Calculated properties

DFT-PBEsol gives the Mg$_4$Au$_2$Sn(0001) surface in R-3m (slab thickness = 7.7 Å) a specific surface energy of 0.81 J m-2.
DFT-r2SCAN gives the Hf$_2$CN$_4$(10-11) surface in P-3m1 (slab thickness = 5.7 Å) a specific surface energy of 0.96 J m-2.
r2SCAN+rVV10 gives the CsLiSeO$_4$(110) surface in F-43m (slab thickness = 11.5 Å) a specific surface energy of 0.35 J m-2.
LDA+SOC predicts that the CoAl$_5$(10-10) surface in P-3m1 (slab thickness = 4.9 Å) (remark: doubtful: it includes the strain energy of another functional's geometry) has a specific surface energy of 1.24 J m-2.